DFT results

According to GGA-PBEsol, rock-salt BN (remark: doubtful: it includes the strain energy of another functional's geometry) has a relative energy vs. the P63/mmc polymorph of 1653 meV atom⁻¹.